Formula & Space group & Case & Functional & Remark & Result & measured \\
\hline
trigonal Al$_{2}$O$_{9}$Sr$_{3}$Ti & P-3m1 & (0001)-plane biaxial strain: -0.5% & DFT-HSE06 & - & electronic DOS in a window of about ±0.4 eV centered on the Fermi energy 0.395 states/eV per atom; strain energy 0.589 meV per atom; mean biaxial stress (tension positive) -1.788 GPa & - \\
tetragonal GaHfMo & I4mm & - & DFT-HSE06 & - & lowest ω$_{opt}$(Γ) (< 0 if imaginary) 153.1 cm^-1 & - \\
ZrAuCu & I4mm & - & SevenNet-0 (machine-learned potential) & without LO-TO splitting & top zone-centre optical mode 201 cm^-1 & - \\
orthorhombic CuRu$_{2}$W & Ama2 & - & DFT-r2SCAN & - & λ 0.491; electron mean free path (EMFP) at 300 K 4.074 nm & - \\
cubic Hf$_{3}$NZn & Pm-3m & - & DFT-r2SCAN & - & electronic DOS in a window of about ±0.2 eV centered on the Fermi energy 0.476 states/eV per atom; orientationally averaged unscreened plasma frequency 3.980 eV; ρ × λ (directional average) 14.95 10⁻¹⁶ Ω m² & - \\
triclinic AlCu$_{2}$InSSe$_{3}$ & P1 & - & WC & - & hole effective mass (harmonic mean over directions) 0.253 m_0 & - \\
tetragonal NNiSiSr & P4/nmm & - & DFT-PBEsol & - & electronic DOS in a window of about ±0.2 eV centered on the Fermi energy 0.347 states/eV per atom; Hill shear modulus 52.29 GPa; isotropic Young's modulus in the Voigt–Reuss–Hill (VRH) scheme 135.7 GPa; elastic constant C$_{11}$ 157.4 GPa; elastic constant C$_{12}$ 84.59 GPa; elastic constant C$_{13}$ 80.19 GPa & - \\
MgAs2 & I4122 & - & WC & - & calculated direct band gap 0.717 eV & - \\
orthorhombic As$_{4}$Ca$_{2}$CsRb$_{3}$Sr$_{2}$ & Fmm2 & - & DFT-PBEsol & - & hole effective mass (harmonic mean over directions) 0.830 m_0; Hill shear modulus 9.29 GPa; isotropic Young's modulus in the Voigt–Reuss–Hill (VRH) scheme 24.24 GPa; maximum phonon frequency at Γ (simulation cell) 203.6 cm^-1; E$_{mix}$ (ref. Rb$_{2}$SrCaAs$_{2}$ and Cs$_{2}$SrCaAs$_{2}$, both P-4m2) 1.156 meV per atom; Poisson's ratio (Hill) 0.305 & - \\
tetragonal HfPS & P4/nmm & - & DFT-PBEsol & - & ρ(300 K) 28 μΩ·cm & - \\
hexagonal Au$_{5}$Mn & P-62m & - & DFT-r2SCAN & - & calculated band gap 0.0 eV & - \\
hexagonal C$_{2}$SnV$_{3}$ & P6$_{3}$/mmc & - & DFT-PBEsol & - & electronic DOS in a window of about ±0.4 eV centered on the Fermi energy 0.825 states/eV per atom; Hill shear modulus 96.04 GPa; isotropic Young's modulus in the Voigt–Reuss–Hill (VRH) scheme 248.1 GPa; elastic constant C$_{11}$ 339.9 GPa; elastic constant C$_{12}$ 128.8 GPa; elastic constant C$_{13}$ 128.0 GPa & - \\
cubic CsH$_{6}$IrSr & F-43m & - & DFT-PBEsol & - & lowest ω$_{opt}$(Γ) (< 0 if imaginary) 67.37 cm^-1; ε$_{∞}$ (isotropic average) 3.715; long-wavelength index of refraction (isotropic average) 1.927; extraordinary minus ordinary refractive index 0.000 & - \\
tetragonal TiW$_{3}$ & P4/mmm & - & DFT-PBEsol & without LO-TO splitting & top zone-centre optical mode 303 cm^-1 & - \\
CsKPbF6 & P3m1 & -1% biaxial strain in the (0001) plane & DFT-HSE06 & - & calculated band gap 5.7 eV & - \\
orthorhombic Al$_{3}$As$_{2}$Sb & Cmc2$_{1}$ & - & LMBJ & - & calculated band gap 1.7 eV & - \\
hexagonal diyttrium carbide & P6$_{3}$/mmc & - & r2SCAN+SOC & - & heat of formation -0.4 eV atom⁻¹ & - \\
InAl3P3Sb & P3m1 & - & MACE-MPA-0 (machine-learned potential) & - & Hill shear modulus 32.40 GPa; isotropic Young's modulus in the Voigt–Reuss–Hill (VRH) scheme 84.71 GPa; elastic constant C$_{11}$ 115.5 GPa; elastic constant C$_{12}$ 55.98 GPa; elastic constant C$_{13}$ 44.92 GPa; elastic constant C$_{33}$ 136.2 GPa & - \\
trigonal AlNiZnZr & P-3m1 & - & DFT-HSE06 & - & mean atomic volume 16 Å3/atom & - \\
GaSc2BP4 & Pm & - & LAK & - & electronic DOS in a window of about ±0.2 eV centered on the Fermi energy 0.149 states/eV per atom & - \\
rhombohedral CdSbSe$_{3}$ & R-3 & - & rVV10 & - & Hill shear modulus 12.13 GPa; isotropic Young's modulus in the Voigt–Reuss–Hill (VRH) scheme 31.93 GPa; elastic constant C$_{11}$ 64.73 GPa; elastic constant C$_{12}$ 26.96 GPa; elastic constant C$_{13}$ 15.15 GPa; elastic constant C$_{33}$ 34.18 GPa & - \\
monoclinic Al$_{2}$GaN$_{5}$Sc$_{2}$ & C2 & - & DFT-HSE06 & - & maximum phonon frequency at Γ (simulation cell) 686.8 cm^-1; E$_{mix}$ (ref. GaAl$_{4}$N$_{5}$ and GaSc$_{4}$N$_{5}$, both I-4) 46.06 meV per atom & - \\
hexagonal N$_{5}$Nb$_{2}$Ta$_{2}$V & P-6m2 & - & DFT-r2SCAN & - & electronic DOS in a window of about ±0.2 eV centered on the Fermi energy 0.066 states/eV per atom & - \\
NiAl & Pmmn & - & DFT-PBEsol & - & compression modulus 154 GPa & NiAl (Pm-3m): bulk modulus = 166 GPa \\